First-principles data

compound & symmetry & case & method & remark & electron affinity χ [eV] & measured \\
\hline
BaTiO3 & Amm2 & (010) surface, ending in half a plane of O over BaTiO, from the bulk band edges & DFT (r2SCAN) & - & 3.54 & BaTiO3 (P4mm): electron affinity 3.82 eV \\
Al$_6$Sr$_2$O$_{11}$ & Pnnm, No. 58 & (010) facet, outermost layer Sr, subsurface SrO$_2$, from the bulk band edges & DFT (r2SCAN) & - & -0.39 & - \\
NaSc(HPO4)2 & Cc & (010) surface, ending in HO over 2 O, O, H, half a plane of P, PO, O and HO, from the bulk band edges & hybrid DFT (HSE06) & - & 1.55 & - \\
lutetium tantalate & I4$_1$/a, No. 88 & (101) facet, outermost layer O, subsurface Lu, from the bulk band edges & DFT (r2SCAN) & - & 1.12 & - \\
ordered Mg$_{0.5}$Hg$_{0.5}$SnAs$_2$ & I-4, No. 82 & (001) facet, outermost layer half a plane of As, subsurface MgSn, from the bulk band edges & r²SCAN+rVV10 & - & 5.01 & - \\
Sr6Ni5O15 & R32 & (11-20) surface, ending in 3 Sr over 3 O, from the bulk band edges & r²SCAN+U & - & 2.74 & - \\
VAlInF$_6$ & P312, No. 149 & (11-20) facet, outermost layer F, subsurface F, from the bulk band edges & hybrid DFT (HSE06) & - & 1.82 & - \\
NiLaB$_3$O$_7$ & Cmme, No. 67 & (001) facet, outermost layer half a plane of B, subsurface 2 B and 5 O, from the bulk band edges & hybrid DFT (HSE06) & - & 2.85 & - \\
SrP$_7$ & P2$_1$/c, No. 14 & (10-1) facet, outermost layer Sr, subsurface P, from the bulk band edges & hybrid DFT (HSE06) & - & 2.69 & - \\
Cu$_2$CaS$_2$ & P-3m1, No. 164 & (10-12) facet, outermost layer S, subsurface Cu, from the bulk band edges & DFT (r2SCAN) & - & 2.70 & - \\
HfCa$_4$N$_4$ & P-1, No. 2 & (2-21) facet, outermost layer HfCa4N4, subsurface HfCa4N4, from the bulk band edges & hybrid DFT (HSE06) & - & 0.94 & - \\
BaMg2Bi2 & P-3m1 & (10-10) surface, ending in half a plane of Ba over MgBi, from the bulk band edges & hybrid DFT (HSE06) & - & 1.90 & - \\
PrPS$_4$ & I4$_1$/acd, No. 142 & (213) facet, outermost layer S (out of PS), subsurface 2 S (out of Pr$_2$S$_2$), S (out of 3 S), 2 S (out of 3 S), 2 Pr (out of Pr$_2$S$_2$), P (out of PS) and P$_3$S$_3$, from the bulk band edges & DFT (r2SCAN) & 4f levels left out & 4.03 & - \\
ordered ZnSn$_{0.5}$Si$_{0.5}$P$_2$ & I-4, No. 82 & (110) facet, outermost layer P, subsurface ZnSi, from the bulk band edges & hybrid DFT (HSE06) & - & 3.97 & - \\
Ba$_3$Ge$_2$B$_6$O$_{16}$ & P-1, No. 2 & (011) facet, outermost layer O, subsurface O and B, from the bulk band edges & DFT (r2SCAN) & - & 1.66 & - \\
Mg2TeSe & Cm & (30-1) surface, ending in Mg over Mg2Te2Se2, from the bulk band edges & r²SCAN+rVV10 & - & 3.30 & - \\
C$_{12}$H$_{12}$BIN$_8$Pb & P-1, No. 2 & (011) facet, outermost layer I (out of CNH$_3$I), subsurface H, Pb, C (out of C$_2$H), N, half a plane of H, CH (out of C$_2$H), NH, C, C$_2$N, CNH$_3$ (out of CNH$_3$I) and CH, from the bulk band edges & hybrid DFT (HSE06) & - & 1.19 & - \\
ScY$_3$O$_6$ & R-3, No. 148 & (21-34) facet, outermost layer YO, subsurface YO and O, from the bulk band edges & hybrid DFT (HSE06) & - & 0.02 & - \\
2H-cuprous aluminate & - & (10-10) facet, outermost layer CuO$_2$, subsurface 2 Al, from the bulk band edges & DFT (r2SCAN) & - & 3.00 & - \\
Ca5Ge3O11 & P-1 & (010) surface, ending in 2 O (out of GeO2) over Ca, Ge (out of GeO2) and O, from the bulk band edges & hybrid DFT (HSE06) & - & 1.47 & - \\
NaTb(SO4)2·H2O & P3121 & (10-10) surface, ending in O over O and O, from the bulk band edges & hybrid DFT (HSE06) & 4f levels left out & 1.18 & - \\
KH$_3$S$_2$O$_8$ & P2$_1$/c, No. 14 & (011) facet, outermost layer H, subsurface 2 O and H, from the bulk band edges & hybrid DFT (HSE06) & - & 0.58 & - \\
CdBeGe$_2$P$_4$ & I-4, No. 82 & (001) facet, outermost layer half a plane of P, subsurface CdGe, from the bulk band edges & hybrid DFT (HSE06) & - & 4.03 & - \\
CoGaCr2O6 & R3 & (11-20) surface, ending in O over 2 O, from the bulk band edges & r²SCAN+U & - & 4.53 & - \\